DFT results

Formula	Symmetry	Theory	κph,a (300 K, r2SCAN BTE) [W m⁻¹ K⁻¹]	r2SCAN lattice thermal conductivity κL in the b direction at 300 K from the phonon Boltzmann equation [W m⁻¹ K⁻¹]	c-axis lattice thermal conductivity at 300 K from the Boltzmann transport equation with r2SCAN [W m⁻¹ K⁻¹]	Phonon mean free path at 50% cumulative lattice thermal conductivity at 300 K (BTE, r2SCAN) [nm]	Direction-averaged phonon thermal conductivity of the isotopically pure crystal at 300 K from the Boltzmann transport equation with r2SCAN [W m⁻¹ K⁻¹]	r2SCAN BTE 4ph share of heat-carrying phonon scattering at T = 300 K [%]
Mg3ZnS4	P-43m	r2SCAN	17.75	17.75	17.75	70.5	18.68	8.8
kesterite Ag2ZnGeS4	#82	r2SCAN	0.81	0.81	0.66	8.4	0.76	31.7
orthorhombic Ca2ZnP2	#36	r2SCAN+rVV10	4.50	2.12	3.11	34.8	3.28	5.4
orthorhombic Rb2Sn2O3	#62	r2SCAN+rVV10	0.41	1.96	1.04	15.8	1.14	10.5